| compound | space group | system | theory | remark | result |
|---|---|---|---|---|---|
| amorphous Ga-Zn oxide (Ga:Zn = 2:1) | - | O atom (bonded to 1 Ga and 2 Zn; to 2 Ga and 2 Zn without the defect; 2.51 Å from the defect) at an O vacancy with one H 3.0 Å away (charge -1; as H on metal; the missing O was bonded to 2 Ga and 2 Zn; the metals nearest to the vacant site are Ga at 1.1 Å, Ga at 1.7 Å, Zn at 2.5 Å, Ga at 3.2 Å and Zn at 3.4 Å) | DFT (r2SCAN) | not checked against measurements; a learned potential made the glass; metals trap two of the electrons; includes a lasting rearrangement of the glass; without the cell's charged background, about 0.2 eV higher per unit of positive charge; with the core hole its sign may differ | O 1s binding energy shift in the initial-state approximation, relative to the O mean in the pristine film -0.67 eV; initial-state oxygen 1s core-electron binding energy minus that of the same atom without the defect -0.73 eV |
| TiO2(101) (anatase, clean surface) | - | Mo atom (bonded to 6 C) of intact adsorbed Mo(CO)6, coverage 0.86 per nm² | r²SCAN ΔSCF on r²SCAN+rVV10 geometries | its lab check passed, but had no case like this; its calibration, in a metal, may not carry over; less sure for a transition metal in a compound | Mo 3d5/2 binding energy (referenced to the vacuum level of the adsorbate-free surface, calibrated to one measured line) 234.61 eV |
| sapphire (aluminium oxide) | - | rhodium replacing aluminum (Rh_Al), charge -3, spin 1/2, about C1 symmetry, nucleus: O with 4 Al at 1.85 to 2.00 Å, 2.97 Å from the atom with the most spin | PBEsol on HSE06 geometries | this charge is never the stable one | isotropic ¹⁷O hyperfine constant A_iso -18.6 MHz; A_dip(¹⁷O) (A∥ = A_iso + 2A_dip) -2.62 MHz; ¹⁷O nuclear quadrupole coupling e²Qq/h 2.07 MHz; local spin population from Voronoi analysis 0.026 electrons |
| InSb (F-43m) with Se on 6.25% of the Sb sites (9.0×10²⁰ cm⁻³) | - | periodic array of neutral dopants, at the undoped r2SCAN+rVV10 lattice, no spin-orbit coupling | DFT (r2SCAN) | the same calculation in HSE06 missed its lab check; the sampled k-points may miss some valleys | optical m* for n-type carriers 0.219 m_0; Drude plasma frequency 2.38 eV |
| 2H-WSe2 | P63/mmc | O on Se's site next to O on Se's site, 2H polytype, at the measured lattice, charge 0, D3h symmetry, local vibrational mode: the 4th highest of 4, shared by the defect's O and O, 2-fold degenerate | DFT (r2SCAN) | - | fractional contribution of one of the defect's two oxygen atoms to the kinetic energy of the mode 0.50; modal KE fraction on the other defect O 0.48 |
| Mo(NH2)3Cl2 + NH3 → Mo(NH2)4Cl + HCl (gas-phase protonolysis) | - | - | collision-limit rate theory on PBE0-D3(BJ)//ωB97X-D3(BJ) | the same calculation in ωB97M-V missed its lab check on rates; no saddle was found, and the real rate may be far lower; a second search found a slower path, over a saddle | log10 of the upper-bound bimolecular rate constant in cm³/(molecule·s) at 100 °C (high-pressure limit) -19.8; log10 of the upper-bound bimolecular rate constant in cm³/(molecule·s) at 200 °C (high-pressure limit) -17.3; log10 of the upper-bound bimolecular rate constant in cm³/(molecule·s) at 300 °C (high-pressure limit) -15.7; log10 of the upper-bound bimolecular rate constant in cm³/(molecule·s) at 400 °C (high-pressure limit) -14.5 |
| transition state of the gas-phase ligand exchange Ir(Me-amd)(CO)2 + Si2H6 → IrH(CO)2 + CH3NC(CH3)N(CH3)SiH2SiH3 | - | singlet path, step 1 of 2; Me-amd: N,N'-dimethylacetamidinate | ωB97X-D3(BJ) | - | iridium–nitrogen distance for the bond that the reaction cleaves 2.09 Å; bond order (Mayer) of the Ir–N bond broken on going from reactants to products 0.91; silicon–hydrogen distance for the bond that the reaction cleaves 1.60 Å; bond order (Mayer) of the Si–H bond broken on going from reactants to products 0.71; iridium–hydrogen distance for the bond that the reaction forms 1.79 Å; MBO of the Ir–H bond that forms in the reaction 0.27 |
| bilayer of MoSiGeN4 (N-Ge-N-Mo-N-Si-N from the bottom) on WSi2N4 in AbBcBbA BcCaCcB stacking | - | sites lettered from the bottom, anions in capitals, strained to a common lattice | DFT (LDA) | not checked against measurements | vdW gap d_vdW (atomic plane to atomic plane) 2.903 Å; electrostatic potential difference (vacuum above minus vacuum below) 698.0 mV; interlayer shear frequency ωS in the rigid-layer model 16.4 cm-1; rigid-layer LBM frequency 25.1 cm-1 |